Calculated properties

We ran WC on CsRbKNaS2 (Pmm2) and found that its energy of mixing from CsRbNa2S2 and CsRbK2S2 in the P4mm structure is 24.56 meV/atom.